{"compound": "TlAlPAs", "space_group": "R3m", "method": "PBEsol+D3", "elastic tensor component C13 [GPa]": 36.07, "elastic tensor component C33 [GPa]": 119.0, "elastic tensor component C44 [GPa]": 26.04, "Hill-averaged Poisson ratio": 0.295, "aggregate compressional wave velocity VP [km s⁻¹]": 4.323, "aggregate shear-wave velocity VS [km s⁻¹]": 2.330}
{"compound": "TiBiO3", "space_group": "Pm-3m, no. 221", "method": "PW91", "density of states within about 0.2 eV of the Fermi energy [states/eV per atom]": 0.508, "maximum spin magnetic moment on a single atom [Bohr magnetons]": 0.000}
{"compound": "B2 RuSi", "system": "ε_[001] = -1.5%, uniaxial", "method": "GGA-PBEsol", "volume per atom [Å^3/atom]": 12.3}
{"compound": "In3Ga2AlAs6", "space_group": "C222, no. 21", "method": "GGA-PBE", "computed smallest direct gap [eV]": 0.211}
{"compound": "Pb2SnTiO6", "space_group": "Fm-3m, no. 225", "method": "r²SCAN+SOC", "electron band mass [m_e]": 0.31}
{"compound": "Ni2GeO4", "space_group": "Fd-3m", "system": "+1.5% biaxial strain in the (001) plane", "method": "PBEsol0", "computed VBM–CBM gap [eV]": 4.27}
{"compound": "VAs2", "space_group": "P6222", "system": "on the lattice of VSi2", "method": "optB86b-vdW", "density of states within about 0.2 eV of the Fermi energy [states/eV per atom]": 0.612}
{"compound": "CrBr2", "space_group": "C2/m, no. 12", "method": "rVV10", "remark": "not the ground state", "maximum spin magnetic moment on a single atom [Bohr magnetons]": 3.487}